DFT results

Q: What does DFT-r2SCAN give for P1 Pt1 Y1 in #187?
A: The ρλ figure of merit for basal-plane transport is 18.92 10⁻¹⁶ Ω m² and the ρ × λ parallel to the c axis is 16.25 10⁻¹⁶ Ω m².